According to DFT (PBEsol), α-GeTe (space group R3m) (+3% biaxial strain in the (0001) plane, other dimensions held) has a ΔE vs. the undeformed cell of 16.77 meV atom⁻¹ and a direction-averaged in-plane stress σip (positive for tension) of 3.287 GPa.
At the PET-OMat-S (machine-learned potential) level, LiMnAs (space group P4/nmm) (biaxially strained by -0.5% in the (001) plane) shows a ΔE vs. the undeformed cell of 0.305 meV atom⁻¹ and a direction-averaged in-plane stress σip (positive for tension) of -0.615 GPa.